| formula | system | theory | remark | result |
|---|---|---|---|---|
| (5 5 11)_1/(1 1 13)_2 asymmetrical tilt boundary (Σ = 9, [1-10] axis) in f.c.c. rhodium | - | r2SCAN + Landauer transport | this method missed its lab check; may depend on the cell's size; the boundary changed form in its last relaxation | specific resistance 0.398 fΩ m²; electron reflection coefficient R (mean), (5 5 11) side incidence 47.8 %; electron reflection coefficient R (mean), (1 1 13) side incidence 48.8 %; ballistic Landauer conductance per unit area 1.214 ×10¹⁵ S/m² |
| the fcc Ir(111) / C40 VSi2(0001) junction | listed from the bottom up, matched at 3:1 surface cells, strained by up to 2%, close-packed rows parallel | r2SCAN + Landauer transport | this method missed its lab check on sharp joins of pure metals; an idealized interface | specific resistance 2.30 fΩ m²; mean electron reflection probability for incidence from the lower Ir 87.0 %; mean electron reflection probability, upper VSi₂ side 31.0 %; ballistic Landauer conductance per unit area 0.2569 ×10¹⁵ S/m² |
| MoSi₂/TaN/MoSi₂ heterostructure with C11b (110) leads and a rocksalt (111) spacer that is Ta-terminated and 11 atomic planes thick | bottom layer first, near-coincidence cell with 3, 7 and 3 surface unit cells, strain no more than 3.3%, twist angles between neighbouring crystals' close-packed directions θ1 = 19°, θ2 = 19° | LAK + Landauer transport | the same calculation in r2SCAN missed its lab check on sharp joins of pure metals; an idealized interface; sensitive to the cell, as the crystal has few channels; a lower structure may exist | specific resistance 15.7 fΩ m²; 1 − T̄ (T̄ = mean electron transmission probability) 62.7 %; ballistic Landauer conductance per unit area 0.04002 ×10¹⁵ S/m² |
| the Ir2Si-terminated MnP-type IrSi(101) / 2.4 O atoms per nm² / Ir2Si-terminated MnP-type IrSi(101) junction | listed from the bottom up, close-packed rows parallel, the two leads aligned | PBEsol + spin-orbit coupling + Landauer transport | the same calculation in r2SCAN missed its lab check on sharp joins of pure metals; an idealized interface; may not be converged | specific resistance 6.19 fΩ m²; 1 − T̄ (T̄ = mean electron transmission probability) 60.5 %; ballistic Landauer conductance per unit area 0.09778 ×10¹⁵ S/m² |
| the bcc W(110) / C11b WSi2(110) junction | listed from the bottom up, matched at 10:4 surface cells, strained by up to 0.5%, each crystal's close-packed rows turned from the last one's by 5° | r2SCAN + Landauer transport | this method missed its lab check on sharp joins of pure metals; an idealized interface; sensitive to the cell, as the crystal has few channels | specific resistance 10.4 fΩ m²; mean electron reflection probability for incidence from the lower W 91.6 %; mean electron reflection probability, upper WSi₂ side 48.7 %; ballistic Landauer conductance per unit area 0.06760 ×10¹⁵ S/m² |
| the Al-rich antiphase boundary on (1 1 1) with displacement vector 1/2[1 0 0] in fluorite PtAl2 | - | PBEsol + Landauer transport | the same calculation in r2SCAN missed its lab check on pure metals' clean boundaries | specific resistance 0.567 fΩ m²; 1 − T̄ (T̄ = mean electron transmission probability) 34.5 %; ballistic Landauer conductance per unit area 0.6084 ×10¹⁵ S/m² |
| bcc Mo(110) / 4 atomic planes of hcp Ti(0001) / bcc W(110) junction | stacking listed from the bottom, 15:14:15 coincidence supercell, up to 1.2% strain, close-packed rows aligned | LAK + Landauer transport | the same calculation in r2SCAN missed its lab check on sharp joins of pure metals; an idealized interface | specific resistance 4.26 fΩ m²; mean electron reflection probability for incidence from the lower Mo 83.2 %; R̄ (incident from top W) 74.2 %; ballistic Landauer conductance per unit area 0.1849 ×10¹⁵ S/m² |
| 41° asymmetrical (1 -1 3)/(-2 -3 4) grain boundary of RhSi (MnP structure) | - | r2SCAN + Landauer transport | this method missed its lab check on pure metals' clean boundaries; may not be converged | specific resistance 4.28 fΩ m²; electron reflection coefficient R (mean), (1 -1 3) side incidence 56.7 %; electron reflection coefficient R (mean), (-2 -3 4) side incidence 61.8 %; ballistic Landauer conductance per unit area 0.1385 ×10¹⁵ S/m² |
| Σ3 (112)[1-10] symmetric tilt grain boundary in fcc Ag | - | r2SCAN + Landauer transport | this method missed its lab check; a lower structure may exist | specific resistance 0.0929 fΩ m²; 1 − T̄ (T̄ = mean electron transmission probability) 7.46 %; ballistic Landauer conductance per unit area 0.8032 ×10¹⁵ S/m² |
| Σ31 (7-32)[11-2] symmetric tilt grain boundary in fcc Ir | - | LAK + Landauer transport | the same calculation in r2SCAN missed its lab check | specific resistance 0.525 fΩ m²; 1 − T̄ (T̄ = mean electron transmission probability) 51.2 %; ballistic Landauer conductance per unit area 0.9755 ×10¹⁵ S/m² |
| hcp Ru(0001) / 4 atomic planes of hcp Ti(0001) / fcc Rh(111) junction | bottom layer first, near-coincidence cell with 16, 13 and 16 surface unit cells, strain no more than 1.2%, twist angles between neighbouring crystals' close-packed directions θ1 = 14°, θ2 = 14° | LAK + Landauer transport | the same calculation in r2SCAN missed its lab check on sharp joins of pure metals; an idealized interface | specific resistance 2.35 fΩ m²; mean electron reflection probability for incidence from the lower Ru 79.5 %; R̄ (incident from top Rh) 84.3 %; ballistic Landauer conductance per unit area 0.3486 ×10¹⁵ S/m² |
| bcc W(110) / C2/m CuAl(010) junction | bottom layer named first, 19:2 surface-cell coincidence, residual strain ≤ 0.4%, close-packed rows at 2° to those of the preceding crystal | PBEsol + spin-orbit coupling + Landauer transport | the same calculation in r2SCAN missed its lab check on sharp joins of pure metals; an idealized interface | specific resistance 2.96 fΩ m²; mean electron reflection probability for incidence from the lower W 70.0 %; mean electron reflection probability, upper CuAl side 64.4 %; ballistic Landauer conductance per unit area 0.2270 ×10¹⁵ S/m² |
| the a fault with a vector of about [0.59 -0.59 0.59], which began as the antiphase boundary on (1 2 1) with displacement vector 1/2[1 -1 1] in CsCl-type RuAl | - | PBEsol + Landauer transport | the same calculation in r2SCAN missed its lab check on pure metals' clean boundaries; it slid to another displacement vector as it relaxed | specific resistance 1.11 fΩ m²; 1 − T̄ (T̄ = mean electron transmission probability) 60.2 %; ballistic Landauer conductance per unit area 0.5432 ×10¹⁵ S/m² |
| 7 C atoms/nm² at the interface between MnP-type NiSi(010) and MnP-type NiSi(010) | bottom layer named first, in-plane close-packed directions parallel | LAK + Landauer transport | the same calculation in r2SCAN missed its lab check on sharp joins of pure metals; an idealized interface; a lower structure may exist | specific resistance 3.22 fΩ m²; 1 − T̄ (T̄ = mean electron transmission probability) 64.1 %; ballistic Landauer conductance per unit area 0.1992 ×10¹⁵ S/m² |
| Σ41 (338)[1-10] symmetric tilt grain boundary in bcc Ta | - | LAK + Landauer transport | the same calculation in r2SCAN missed its lab check; may depend on the cell's size | specific resistance 0.852 fΩ m²; 1 − T̄ (T̄ = mean electron transmission probability) 58.5 %; ballistic Landauer conductance per unit area 0.6866 ×10¹⁵ S/m² |
| fcc Ir(111) / Al-terminated θ-CuAl2(110) junction | bottom layer first, 3 lower to 1 upper surface cells, strain at most 2%, close-packed rows parallel | LAK + Landauer transport | the same calculation in r2SCAN missed its lab check on sharp joins of pure metals; an idealized interface; may not be converged | specific resistance 1.72 fΩ m²; mean electron reflection probability for incidence from the lower Ir 78.5 %; mean electron reflection probability, upper CuAl₂ side 56.1 %; ballistic Landauer conductance per unit area 0.3904 ×10¹⁵ S/m² |
| (11-25) symmetric tilt grain boundary about the [1-100] axis in hcp Hf | - | LAK + Landauer transport | the same calculation in r2SCAN missed its lab check; a lower structure may exist; may depend on the cell's size | specific resistance 3.23 fΩ m²; 1 − T̄ (T̄ = mean electron transmission probability) 63.8 %; ballistic Landauer conductance per unit area 0.1974 ×10¹⁵ S/m² |
| (20-23) twin boundary in WC-type WC | - | PBEsol + Landauer transport | the same calculation in r2SCAN missed its lab check on pure metals' clean boundaries | specific resistance 5.07 fΩ m²; 1 − T̄ (T̄ = mean electron transmission probability) 59.9 %; ballistic Landauer conductance per unit area 0.1180 ×10¹⁵ S/m² |
| the C40 VSi2(0001) / 7 Cl atoms per nm² / C40 VSi2(0001) junction | listed from the bottom up, close-packed rows parallel | r2SCAN + Landauer transport | this method missed its lab check on sharp joins of pure metals; an idealized interface; its magnetic state is unsure | specific resistance 48.2 fΩ m²; 1 − T̄ (T̄ = mean electron transmission probability) 95.0 %; ballistic Landauer conductance per unit area 0.01972 ×10¹⁵ S/m² |
| N-terminated rock-salt TiN(111) / bcc W(110) junction | bottom layer first, 9 lower to 10 upper surface cells, strain at most 0.9%, close-packed rows parallel | PBEsol + Landauer transport | the same calculation in r2SCAN missed its lab check on sharp joins of pure metals; an idealized interface | specific resistance 1.42 fΩ m²; average reflection probability for electrons incident from the lower TiN 67.9 %; R̄ (incident from top W) 52.7 %; ballistic Landauer conductance per unit area 0.4243 ×10¹⁵ S/m² |
| Σ87 (11 -7 2)[11-2] symmetric tilt grain boundary in bcc W | - | r2SCAN + Landauer transport | this method missed its lab check; may not be converged | specific resistance 1.29 fΩ m²; 1 − T̄ (T̄ = mean electron transmission probability) 51.7 %; ballistic Landauer conductance per unit area 0.4022 ×10¹⁵ S/m² |
| (771)_1/(-5-57)_2 asymmetrical tilt boundary (Σ = 9, [1-10] axis) in f.c.c. copper | - | PBEsol + Landauer transport | the same calculation in r2SCAN missed its lab check; a lower structure may exist; may depend on the cell's size | specific resistance 0.207 fΩ m²; electron reflection coefficient R (mean), (771) side incidence 21.1 %; electron reflection coefficient R (mean), (-5-57) side incidence 17.2 %; ballistic Landauer conductance per unit area 0.9239 ×10¹⁵ S/m² |
| Σ65 (810)[001] symmetric tilt grain boundary in fcc Al | - | PBEsol + Landauer transport | the same calculation in r2SCAN missed its lab check | specific resistance 0.230 fΩ m²; 1 − T̄ (T̄ = mean electron transmission probability) 26.1 %; ballistic Landauer conductance per unit area 1.137 ×10¹⁵ S/m² |
| asymmetric 54.0° grain boundary (-2 -11 8)/(-4 -1 2) (Σ63) in bcc Mo | - | PBEsol + Landauer transport | the same calculation in r2SCAN missed its lab check | specific resistance 0.797 fΩ m²; electron reflection coefficient R (mean), (-2 -11 8) side incidence 49.2 %; electron reflection coefficient R (mean), (-4 -1 2) side incidence 50.3 %; ballistic Landauer conductance per unit area 0.6237 ×10¹⁵ S/m² |